We ran ωB97M-V/SMD//B3LYP-D4 on the second intermediate in the aqueous cleavage of the Si-O bond of Si(OH)3-OGe(OH)3 (a cluster model of SiGe's oxide) by HF (3 further explicit waters, etchant at 1 mol/L, associative path; at this point: adduct) and found that its Si-O Wiberg bond order (bond to the leaving group) is 0.38, its IAO net charge q(Si) of the central atom is 1.93 e, its partial charge on the leaving oxygen from intrinsic atomic orbital analysis is -0.81 e and its Wiberg bond order (WBO) of the new silicon–fluorine bond is 0.53.

When the gas-phase insertion SiHCl3 + SiCl2 → SiHCl2SiCl3 is calculated with PBE0-D3(BJ)//ωB97X-D3(BJ) (remark: the same calculation in ωB97M-V missed its lab check on activation energies), the Δ‡H at 298 K (singlet PES, referenced to separated reactants) is 28.1 kJ/mol.

We ran HSE06 on r²SCAN geometries on an H atom (neighbours In at 1.92 Å (which has 5 O), In at 2.28 Å (5 O), In at 2.34 Å (5 O); nearest O at 2.63 and 2.74 Å) at an O vacancy holding one H (charge +1; as H on metal; the missing O was bonded to 3 In and 1 Zn; nearest metals In at 2.1 Å, In at 2.3 Å, Zn at 2.3 Å, In at 2.4 Å and Zn at 3.2 Å) in a-In–Ga–Zn–O with cation ratio In:Ga:Zn = 4:2:3 (remark: such values missed their lab check, which had only other elements; a learned potential made the glass) and found that its nuclear quadrupole coupling constant C_Q of ²H is 0.026 MHz and its EFG asymmetry parameter η is 0.21.

We ran LAK on r²SCAN geometries on a Ga atom (bonded to 4 O at 1.82 to 1.92 Å) (the lower in coupling of 2 such) in amorphous indium-gallium oxide (1:2 In:Ga) (quenched, defect-free, sample ID 2) (remark: such values missed their lab check; a learned potential made the glass) and found that its NQCC C_Q for Ga-71 is -12.5 MHz.

We ran PBE0-D3(BJ) on the gas-phase reaction [BiI3]2 → 2 BiI3 (remark: not checked against measurements) and found that its Δ$_{diss}$H(298 K) is 54.2 kJ/mol and its ΔrS(298 K, 1 bar) is 178 J/(mol K).

We ran HSE06 hybrid DFT on Fe on In's site in bixbyite In2O3 [Ia-3] (charge +2, spin 3/2, on the In site with 6 O at a mean 2.18 Å, about S6 symmetry, nucleus: In with 6 O at 2.13 to 2.23 Å, 6.35 Å from the atom with the most spin, mean of 6 alike) (remark: the isotropic part lacks core polarization) and found that its ¹¹⁵In HFC tensor principal value closest to zero is 0.91 MHz, its intermediate-magnitude principal value of the ¹¹⁵In hyperfine tensor is 0.95 MHz and its principal ¹¹⁵In hyperfine coupling constant of largest magnitude is 1.15 MHz.

When the (B$_{Si}$–P$_{Si}$) defect complex in β-silicon nitride (charge 0, atom: B with 4 N at 1.56 to 1.77 Å, part of the defect) is calculated with HSE06 ΔSCF on r²SCAN geometries (remark: such values missed their lab check, which had only other elements), the B 1s XPS chemical shift vs. B on the Si site (q = -1) is 0.80 eV.

We ran B3LYP-D4/C-PCM on aqueous-phase SiH(OH)$_{2}$-NHSiH$_{3}$ (prior to attack on the bond marked by the dash) and found that its length of the Si–N bond to the leaving group is 1.708 angstrom.

When the reaction Si(CH3)3(N(C(CH3)(NCH3))(CH3))* → Me-amd* + Si(CH3)3* on Ru(0001) (Me-amd: N,N'-dimethylacetamidinate) is calculated with harmonic transition-state theory on RPBE//rev-vdW-DF2 (remark: the reactant is unbound in this method, so this means little), the 200 °C forward rate constant, log10(k/s⁻¹) is 1.9, the 300 °C forward rate constant, log10(k/s⁻¹) is 3.7 and the 400 °C forward rate constant, log10(k/s⁻¹) is 5.0.

When Ni$_{Y}$ in bixbyite yttrium(III) oxide (lowest-energy structure taken separately for each charge) is calculated with HSEsol (remark: the supercell may bias an open shell's anisotropy; not checked against measurements), the minimum dE_f/dε over defect orientations for biaxial tensile strain in the (001) plane, charge state 0 is 89 meV/%, the maximum dE_f/dε over defect orientations for biaxial tensile strain in the (001) plane, charge state 0 is 162 meV/%, the minimum ∂E$_{form}$/∂ε over orientations, uniaxial tension along [110] with lateral relaxation, charge state 0 is 15 meV/% and the dE_f/dε for uniaxial stress ∥ [110] (ε > 0 in tension, q = 0, max. over orientations) is 116 meV/%.

When an MFM capacitor at V = 0 (film: Pca21 Hf$_{0.5}$Zr$_{0.5}$O$_{2}$ (001), both electrodes: Rh (111)) (single-domain ordered-alloy film of 8 cation layers, abrupt interfaces, fcc-Rh coherently strained to the film, cubic fluorite as the polarization reference) is calculated with r²SCAN+rVV10 (remark: not checked against measurements; the electrode is strained by up to 5.4%), the fraction of the bulk out-of-plane polarization retained at the center of the film is 108 %.

We ran B2GP-PLYP-D3(BJ)//ωB97X-D3(BJ) on the gas-phase dissociation SiF3(dmae) → SiF2(dmae) + F (dmae: 2-dimethylaminoethoxo) (remark: not checked against measurements) and found that its BDE at 0 K is 6.80 eV.